Calculated properties

| formula | system | theory | remark | result |
|---|---|---|---|---|
| O vacancy with added NH near the a-SiO2/a-InGaZnO4 interface | 1.3 Å into the amorphous InGaZnO4 from interface 1 | TASK | one site in one model; one charge is only metastable; the glass itself may hold the carrier; the passivant doesn't stay bonded at the defect; includes a wider rearrangement of the stack; an unsure charge correction; the same calculation in HSE06 missed its lab check | (+4/+3) charge transition level above the a-InGaZnO4 VBM -0.52 eV |
| O vacancy with 2 added H atoms near the amorphous Al2O3/amorphous InGaZnO4 interface | 0.4 Å into the amorphous Al2O3 from interface 2 | HISS | one site in one model; the passivant doesn't stay bonded at the defect; includes a wider rearrangement of the stack; an unsure charge correction; the same calculation in HSE06 missed its lab check | (+4/+2) charge transition level above the a-InGaZnO4 VBM 3.39 eV |